DFT results

## Hf2Zr3NbN6 (space group P-62m)
PBEsol results
bulk modulus: 280 GPa

## VIr2Rh (space group P4/mmm), +2% (110) biaxial strain, out-of-plane dimension fixed
HSE06 results
density of states within about 0.2 eV of the Fermi level: 0.361 states/eV per atom
mean Fermi velocity: 6.306 10⁵ m/s
energy relative to the unstrained cell: 26.91 meV/atom
mean in-plane stress, positive in tension: 15.15 GPa

## MgPb4Se5 (space group C2/m)
r2SCAN results
remark: without LO-TO splitting
highest zone-center phonon frequency: 190 cm⁻¹

## orthorhombic Ta3N5, (010) in-plane biaxial strain of +1.5%
PBEsol results
lowest optical phonon at the zone centre (negative if imaginary): 83.29 cm⁻¹
mean lattice thermal conductivity at 300 K: 10.54 W/(m K)
mean lattice thermal conductivity at 300 K with a single isotope of each element: 10.55 W/(m K)

## CsLuO2 (space group P6_3/mmc)
r2SCAN results
volume: 17.8 Å³ per atom

## KAgO (space group P4/nmm)
SevenNet-l3i5 (machine-learned potential) results
formation energy: -0.50 eV per atom

## Ta4Au (space group Fmmm), -3% biaxial strain in the (010) plane, other dimensions held
PBEsol results
remark: without LO-TO splitting
highest zone-center phonon frequency: 191 cm⁻¹

## ordered Hg0.8Zn0.2S0.8Se0.2 (space group R3m)
MACE-MPA-0 (machine-learned potential) results
bulk modulus: 50 GPa

## RhAuCu4 (space group F-43m)
PBEsol results
formation energy: 0.07 eV per atom

## VMoF6 (space group R-3), uniaxial [11-20] strain of +0.75%
HISS results
remark: without LO-TO splitting
highest zone-center phonon frequency: 659 cm⁻¹

## CaLaZr2O6 (space group R32), keeping the CaLaTi2O6 lattice
HSE06 results
density of states within about 0.2 eV of the Fermi level: 0.274 states/eV per atom

## Cu3Sc3SiSe8 (space group P-4), (001) in-plane biaxial strain of -2.4%
r2SCANh results
computed band gap: 2.09 eV